PBEsol0 run on NiBi₂SnO₆ (R3, #146) finished: net magnetic moment = 0.20 μB/atom
WC run on Mn2Te3 (R-3c), -1.6% biaxial strain in the (0001) plane finished: net magnetic moment = 0.00 μB/atom
PBE run on VW2PtS8 (P3m1), at 1 GPa finished: net magnetic moment = 0.03 μB/atom
PBE run on LaFeAl2O6 (R32), on the lattice of LaLuAl2O6 finished: net magnetic moment = 0.50 μB/atom
BLYP run on nickel oxide (R3̄m, #166), +3% biaxial strain in the (0001) plane, other dimensions held finished: net magnetic moment = 0.00 μB/atom
PBEsol run on molybdenum trichloride, atomically thin sheet, +2.4% biaxial strain in its plane finished: net magnetic moment = 0.25 μB/atom
r2SCAN run on KLiMnO₂ (C2/m, #12) finished: net magnetic moment = 0.00 μB/atom
PBEsol run on Ti₇Cu₃Al₄ (P4mm, #99) finished: net magnetic moment = 0.00 μB/atom
BLYP run on MnZn₃SeTe₃ (Amm2, #38), at 4 GPa finished: net magnetic moment = 0.62 μB/atom
RPBE run on WVO₄ (Pnc2, #30) finished: net magnetic moment = 0.46 μB/atom
r2SCAN run on Sr₅Fe₂IrO₁₀ (I4/mmm, #139) finished: net magnetic moment = 0.14 μB/atom
PBEsol+U run on BaSrMnWO₆ (F4̄3m, #216), at 4 GPa finished: net magnetic moment = 0.49 μB/atom
optB86b-vdW run on WVS₂Se₂ (P3m1, #156), at 1.5 GPa finished: net magnetic moment = 0.13 μB/atom
PBE run on La₄Ni₁₃C₄ (Cmmm, #65) finished: net magnetic moment = 0.00 μB/atom
PBE+U run on cobalt aluminate spinel, +1.2% biaxial strain in the (001) plane finished: net magnetic moment = 0.00 μB/atom
SCAN run on Fe₂CoPtNi₄ (Pmmm, #47) finished: net magnetic moment = 1.41 μB/atom